Computed values

Cu₂NiSnO₄ in P2/m, #10
functional: PBEsol
largest local magnetic moment (spin contribution): 1.524 μ_B

MgTa2C in P63/mmc
functional: r2SCAN
phonon-limited basal-plane resistivity at room temperature: 35.56 μΩ-cm
phonon-limited resistivity along the c axis at room temperature: 28.18 μΩ-cm
electron-phonon coupling parameter: 0.186
electron mean free path (EMFP) at room temperature: 11.78 nm

Li2InYSe4 in P2/m
functional: r2SCAN
CBM effective mass: 0.40 m_e

TiNbMoZn in P4mm, -2% uniaxial strain along [001]
functional: WC
electronic density of states near the Fermi level (within about 0.2 eV): 0.823 states/eV per atom
mean magnitude of the group velocity on the Fermi surface: 2.896 10⁵ m/s